At the r2SCAN+rVV10 with independent particles and HSE06's gap, at 589 nm level, Lu2CdS4 (lutetium cadmium sulfide) (Fd-3m) shows a birefringence at 589 nm (if below the direct band gap) of 0.000 and a n at 589 nm (for ħω < direct E_g) of 2.52.